First-principles data

Formula; Space group; Case; Functional; Remark; Result
Y4As3Sb; Cmmm; -; vdW-DF-C09; -; average DOS within approximately ±0.4 eV of the Fermi level 0.135 states/eV per atom
PtSbSe; Pmn21; (010) surface, 15.5 Å film; MACE-MPA-0 (machine-learned potential); -; γ_surf 1.13 J/m²
CsLiTiF6; P312; (11-20) facet, d_slab = 5.3 Å; HSE; -; theoretical Eg^dir 7.177 eV
PdTl2F6; Fm-3m; In substituting for Tl, 1 in 8; LDA; doubtful: it includes the strain energy of another functional's geometry; energy of substitution 0.41 eV
Mn2SnS6; C2/m; -; HISS; -; net spin moment 0.67 μB per atom
MnSn; P6/mmm; -; r²SCAN; -; heat of formation -0.03 eV atom⁻¹
layered perovskite Sr2RuO4; I4/mmm; Cl substituting for O (next to 1 Ru), 1 in 20; r²SCAN; -; energy of substitution 1.24 eV
TaCuGa2; P4/mmm; substitutional Nb impurity at the Ta site, 1 of 8 replaced; r²SCAN; -; "a 3.927 Å; length of lattice vector c 3.778 Å; average bond length at the dopant site (12 nearest neighbors) 2.747 Å; relative change in volume per atom 0.090 %"
RbLiTeCl6; P312; neutral Kr interstitial, 27 atoms per supercell, pure elements as reference; GGA-PBEsol; -; E_form 0.44 eV
CaMg3Al8; P3m1; neutral Al-site vacancy (site 3 of 4), 36-site supercell; r²SCAN; -; average DOS within approximately ±0.4 eV of the Fermi level 0.418 states/eV per atom
Fe2Pt2PdNi; Cm; (010) surface, 3.8 Å film; GGA-PBEsol; -; electron work function 5.08 eV
BaGa2B2O7; Cmcm; neutral B-site vacancy, 24-site supercell; SCAN+rVV10; -; net μ_spin per cell 3 Bohr magnetons
GeSi3C3Sn; Amm2; -; HSE; -; theoretical band gap 0.00 eV
Hf2Ta2TeSe; Imma; -; LDA; -; average DOS within approximately ±0.4 eV of the Fermi level 0.633 states/eV per atom
Ag7Cu; Cmmm; neutral Ag vacancy (next to 12 Ag), 32-atom cell, Ag-rich; PET-OMAD-S (machine-learned potential); -; E_form 0.93 eV
Cs2LiBiCl6; Fm-3m; substitutional La impurity at the Bi site, 1 of 4 replaced; HSE; -; "theoretical width of the largest electronic gap close to EF 4.606 eV; theoretical HOMO-LUMO energy gap ΔEHL 4.606 eV"